DFT results

Within one-shot HSE06 on r²SCAN+rVV10 orbitals and geometries, a free-standing (100) film of 10 cation layers cut from tetragonal (P42/nmc) Hf0.5Zr0.5O2 (indexed on a 3.6 × 3.6 × 5.2 Å cell, Hf and Zr in alternate planes, bare) (remark: not checked against measurements; it may have no barrier to the lower form; only metastable) is found to have a surface energy (mean of both faces) of 1.5 J/m² and an energy relative to the bulk monoclinic (P21/c) phase of 481.8 meV per cation.

Within PBEsol on r²SCAN+rVV10 geometries, an unsupported 4-cation-layer (101) slab cleaved from ferroelectric o-ZrO2 (Pca21) (polar axis c, 1×2 cell, with 1 × (O²⁻ added on the positive face and O²⁻ taken off on the negative face) per 74 Å² cell) (remark: not checked against measurements; it may have no barrier to the lower form; only metastable) is found to have a surface energy (mean of both faces) of 1.6 J/m², an energy relative to the bulk monoclinic (P21/c) phase of 972.0 meV per cation, an energy change from the bare film (per pair of charges put on the faces, negative if favorable) of -0.273 eV and a vacuum level at the polarization's positive face minus that at its negative face of -0.01 eV.

Within r²SCAN on r²SCAN+rVV10 geometries, an unsupported 6-cation-layer (010) slab cleaved from ferroelectric o-HfO2 (Pca21) (polar axis c, in-plane lattice relaxed, with areas as cut, bare) (remark: not checked against measurements) is found to have a surface energy (mean of both faces) of 2.1 J/m², an energy relative to the bulk monoclinic (P21/c) phase of 625.5 meV per cation, an energy of the crystal that it was cut from relative to the bulk monoclinic (P21/c) phase of 61.7 meV per cation and a magnitude of the difference between its faces' vacuum levels of 0.00 eV.